First-principles data

Interstitial W in 4H-SiC in P63mc (4H polytype, charge +3, spin 1/2, about Cs symmetry, nucleus: W with 6 C at 1.98 to 2.48 Å and 5 Si at 2.25 to 2.50 Å, part of the defect and with the most spin) was studied in PBEsol on HSE06 geometries (remark: transition-metal guests' couplings missed their lab check; the orbital term is left out, and may be large; the isotropic part lacks core polarization), where its axial ¹⁸³W hyperfine coupling b (A∥ = a + 2b) equals -15.5 MHz. Within r²SCAN on HSE06 geometries, W substituting for Ga (W_Ga) in monoclinic Ga2O3 (charge +2, spin 1/2, on the Ga site with 6 O at a mean 2.00 Å, about Cs symmetry, nucleus: W with 6 O at 1.91 to 2.07 Å, part of the defect and with the most spin) (remark: transition-metal guests' couplings missed their lab check; the orbital term is left out, and may be large; the isotropic part lacks core polarization; in a test radical the isotropic part was over 25% off the all-electron value) is found to have an axial ¹⁸³W hyperfine coupling b (A∥ = a + 2b) of -30.6 MHz. Within HSE06, W substituting for Hf (W_Hf) in m-HfO2 (charge +1, spin 1/2, about C1 symmetry, nucleus: W with 7 O at 1.91 to 2.21 Å, part of the defect and with the most spin) (remark: transition-metal guests' couplings missed their lab check; the orbital term is left out, and may be large; the isotropic part lacks core polarization; in a test radical the isotropic part was over 25% off the all-electron value) is found to have an axial ¹⁸³W hyperfine coupling b (A∥ = a + 2b) of 37.5 MHz. The vacancy–W complex (V_In–W_In) in InGaZnO4 in P2/m (Ga and Zn ordered in rows, charge +1, spin 1/2, on the In site with 6 O at a mean 2.19 Å and the In site with 6 O at a mean 2.19 Å, about C1 symmetry, nucleus: W with 6 O at 1.80 to 2.17 Å, part of the defect, 5.23 Å from the atom with the most spin) was studied in r²SCAN on HSE06 geometries (remark: transition-metal guests' couplings missed their lab check; the isotropic part lacks core polarization; in a test radical the isotropic part was over 25% off the all-electron value), where its axial ¹⁸³W hyperfine coupling b (A∥ = a + 2b) equals 0.02 MHz.